Computed values

cubic gallium phosphide, vacancy on the Ga sublattice next to an O atom occupying a P lattice site (V_Ga–O_P), charge -1, spin 1/2, about C1 symmetry, nucleus: P with 4 Ga at 2.36 to 2.41 Å, 3.97 Å from the atom with the most spin | HSE (remark: the isotropic part lacks core polarization) | isotropic hfcc a(³¹P) 36.5 MHz | ³¹P dipolar HFC A_dip (A∥ = A_iso + 2A_dip) 15.9 MHz